r2SCAN gives ordered Ga1.125Al0.875O3 (space group R3) a hydrogenic donor binding energy of 39.7 meV, an effective Bohr radius of a hydrogenic donor of 14.9 Å and an effective static dielectric constant seen by a point charge of 12.1.
r2SCAN predicts that HfRhTe (space group P4/nmm) has a volume of 21.3 Å³ per atom.
r²SCAN+rVV10 predicts that Bi4Ni3Ca3 (space group I-43d) has a bulk modulus B_0 of 61 GPa.
r2SCAN predicts that Co2FeMn (space group P4/mmm) has a maximum atomic magnetic moment μ_max of 3.25 μ_B, a spontaneous magnetization of 2.33 T, a magnitude of the spin polarisation of the Fermi-level density of states of 20 % and an energy change from FM to the most stable non-FM ordering of 254 meV per magnetic atom.